InGaZnO4 (amorphous), O atom (bonded to 2 Ga and 1 Zn; 2.99 Å from the defect) at interstitial H (charge -1; as a hydroxyl; nearest metals Ga at 2.2 Å, Zn at 2.3 Å, Ga at 2.7 Å, Ga at 2.7 Å and In at 3.0 Å) / r2SCAN (remark: not checked against measurements; a learned potential made the glass; metals trap two of the electrons, and in HSE06 such forms are almost never as stable as charge +1; without the cell's charged background, about 0.2 eV higher per unit of positive charge; with the core hole its sign may differ) / initial-state O 1s binding-energy shift (relative to its element's mean in the defect-free film) 0.20 eV / initial-state O 1s binding-energy shift (relative to the same atom without the defect) 0.10 eV
amorphous gallium zinc oxide with an atomic Ga:Zn ratio of 1:2, O atom (bonded to 1 Ga and 3 Zn; 2.93 Å from the defect) at interstitial H (charge -1; as a hydroxyl; nearest metals Zn at 2.4 Å, Ga at 2.5 Å, Zn at 2.5 Å, Zn at 2.5 Å and Ga at 3.0 Å) / r2SCAN (remark: not checked against measurements; a learned potential made the glass; metals trap two of the electrons, and in HSE06 such forms are almost never as stable as charge +1; without the cell's charged background, about 0.2 eV higher per unit of positive charge; with the core hole its sign may differ) / initial-state O 1s binding-energy shift (relative to its element's mean in the defect-free film) -0.45 eV / initial-state O 1s binding-energy shift (relative to the same atom without the defect) -0.01 eV
amorphous In-Ga oxide (In:Ga = 1:1), O atom (bonded to 3 In and 1 Ga; 3.66 Å from the defect) at an O vacancy (charge +2; the missing O was bonded to 3 In; nearest metals In at 1.9 Å, In at 2.3 Å, In at 2.4 Å, In at 3.1 Å and Ga at 3.2 Å) / r2SCAN (remark: not checked against measurements; a learned potential made the glass; without the cell's charged background, about 0.2 eV higher per unit of positive charge; with the core hole its sign may differ) / initial-state O 1s binding-energy shift (relative to its element's mean in the defect-free film) -0.37 eV / initial-state O 1s binding-energy shift (relative to the same atom without the defect) 0.04 eV
amorphous 1:1:4 indium-gallium-zinc oxide, O atom (bonded to 1 In, 1 Ga and 2 Zn; 3.01 Å from the defect) at an O vacancy (charge 0; the missing O was bonded to 1 In, 1 Ga and 1 Zn; nearest metals Ga at 1.4 Å, In at 1.8 Å, Zn at 2.5 Å, In at 3.5 Å and In at 3.5 Å) / r2SCAN (remark: not checked against measurements; a learned potential made the glass; with the core hole its sign may differ) / initial-state O 1s binding-energy shift (relative to its element's mean in the defect-free film) -0.17 eV / initial-state O 1s binding-energy shift (relative to the same atom without the defect) -0.01 eV